Simulation summary

Ba2IrO6 (space group Fm-3m), +3% biaxial strain in the (110) plane by hybrid DFT (HSE06) (remark: doubtful: the cells may be in different spin or electronic states, so their differences needn't come from the stated change) => electronic density of states near the Fermi level (within about 0.2 eV) 0.448 states/eV per atom, energy difference ΔE with respect to the unstrained lattice 6.370 meV per atom, direction-averaged in-plane stress σip (positive for tension) 2.346 GPa
Ta2Mn3Au (space group P6_3/mmc) by DFT (r2SCAN) (remark: without LO-TO splitting) => highest Γ-point phonon frequency 330 cm^-1
Mn2Co3Si (space group P6_3/mmc), cell parameters taken from Ti2Co3Si by DFT (PBEsol) => net magnetization 1.6 Bohr magnetons per atom
Ti2Co3NiAl10 (space group Amm2), uniaxial [010] strain of +0.8% by r2SCAN+rVV10 => theoretical bandgap 0.0 eV
rock-salt YN (space group Fm-3m), +2% uniaxial strain along [001], other dimensions held by DFT (LDA) => energy difference ΔE with respect to the unstrained lattice 6.081 meV per atom, axial stress under uniaxial loading (tensile positive) 6.659 GPa
TlNO2 (space group P3_121), -2.4% biaxial strain parallel to (0001) by DFT (r2SCAN) => theoretical smallest valence-to-conduction band gap at the same k-point 1.707 eV
SrAu2GeO4 (space group I222), uniaxial [010] strain of -3% by PET-MAD-S 1.6 (machine-learned potential) => energy difference ΔE with respect to the unstrained lattice 5.570 meV per atom, axial stress under uniaxial loading (tensile positive) -3.549 GPa
ZnPbTeO6 (space group P312) by DFT (r2SCAN) => mean atomic volume 12 A^3/atom
Cr2Mn3Al (space group P4/mmm), pressure: 10 GPa by DFT (PBEsol) => theoretical bandgap 0.0 eV
Pb3NiO4 (space group R-3c) by hybrid DFT (HSE06) => theoretical bandgap 2.3 eV
CsGaSe2 (space group C2/c) by rSCAN (remark: doubtful) => CBM effective mass 0.68 m_e
PbCd4Te5 (space group R3m) by hybrid DFT (HSE06) => theoretical bandgap 1.6 eV